[phonons alone in r2SCAN, at 300 K] BaMg5Sn2 [Immm, no. 71]: electron MFP at 300 K from r²SCAN = 9.2 nm